First-principles data

The band of the rock of CH3 bonded to N (mixed with the rock of CH3 bonded to C; the higher in wavenumber of 2 such; 3 modes per cell) at the reacting site after the step O-H* + Hf(NEtMe)4 → O-Hf(NEtMe)3* + HNEtMe on Si(100)-(2×1) with coadsorbed OH and H (one pair per dimer, all OH along one edge of the dimer row) (cell covering 1.2 square nanometres) was studied in rev-vdW-DF2 (remark: not checked against measurements; the product may have lower forms), where its infrared intensity (per cell, field normal to the surface) equals 19 km/mol.

Within DFT-PBEsol, the band of the scissor of NH2 bonded to Si (5 modes per cell) at the reacting site before the step Mo(CO)6 → Mo(CO)5* + CO on β-Si3N4(0001) with 6.0 NH2 and 6.0 NH per nm² (1.5 nm² cell) (remark: not checked against measurements) is found to have an infrared intensity (per cell, field normal to the surface) of 140 km/mol.

The band of the rock of CH3 bonded to Si (mixed with the antisymmetric Si-C stretch of CH3 bonded to Si; the 4th highest in wavenumber of 4 such; one mode per cell) at the reacting site after the step O-H* + SiMe3Cl → O-SiMe2Cl* + CH4 on Q³ α-cristobalite SiO2(101) surface (4.9 SiOH nm⁻²) (cell covering 1.6 square nanometres) was studied in r2SCAN+rVV10 (remark: not checked against measurements; the product may have lower forms), where its infrared intensity (per cell, field normal to the surface) equals 0.5 km/mol.

The band of the O-H stretch of hydrogen-bonded OH bonded to two Al (the 2nd highest in wavenumber of 3 such; 3 modes per cell) at the reacting site after the step O-H* + MoF6 → O-MoF5* + HF on hydroxylated α-Al2O3(0001), with 15.3 bridging OH per nm² (1.4 nm² cell) was studied in DFT-PBEsol (remark: not checked against measurements; the product may have lower forms; rough, from few k-points), where its infrared intensity (per cell, summed over both in-plane directions) equals 170 km/mol.